Simulation summary

AM05 gives ZnCdMgTe3 in P1 an orientationally averaged effective hole mass (harmonic average) of 0.262 m_0.

AM05 predicts that CoSb2 in I4/mcm (remark: without LO-TO splitting) has a top zone-centre optical mode of 171 cm⁻¹.

SevenNet-0 (machine-learned potential) gives Al3Ga2P4As in Imm2 ((010) in-plane biaxial strain of -1.2%) an elastic strain energy of 2.554 meV atom⁻¹ and a mean in-plane normal stress in the tension-positive convention of -1.613 GPa.

r2SCAN predicts that Ti5Ta3 in P4/mmm has a DOS within ~0.2 eV of E_F of 1.888 states/eV per atom.

PET-MAD-S 1.6 (machine-learned potential) gives Ni2HfSi2 in I4/mmm (15 GPa) a V/N of 12.4 A^3/atom.

TM predicts that AgCuFr2O4 in Amm2 has a V/N of 23.8 A^3/atom.

rVV10 predicts that Hf2WS3Te3 in P3m1 has a minimum optical phonon frequency ω_min at the Γ point (imaginary modes negative) of 18.63 cm⁻¹.

rMS-RPBEl predicts that CoCN2 in P63/mmc ((0001) in-plane biaxial strain of -1%) has a DOS within ~0.2 eV of E_F of 0.345 states/eV per atom, an elastic strain energy of 1.501 meV atom⁻¹ and a mean in-plane normal stress in the tension-positive convention of -2.169 GPa.